First-principles data

Formula  Symmetry  System  Functional  Remark  Isotropic component of the aluminum-27 hyperfine interaction [MHz]  ²⁷Al anisotropic hyperfine constant b (A∥ = a + 2b) [MHz]
alpha-aluminum(III) oxide  R-3c, #167  interstitial Fe, charge +3, spin 1/2, about Ci symmetry, nucleus: Al with 6 O at 1.80 to 2.10 Å, 2.85 Å from the atom with the most spin, mean of 2 alike, the lower in isotropic coupling's size of 2 such  DD-PBE0 on HSE06 geometries  the isotropic part lacks core polarization  2.94  1.02
w-aluminium nitride  -  Si replacing N, charge +2, spin 3/2, about C3v symmetry, nucleus: Al with 4 N at 1.86 to 1.90 Å, 4.9 Å from the atom with the most spin, mean of 6 alike  hybrid DFT (HSE06)  the isotropic part lacks core polarization  2.24  0.58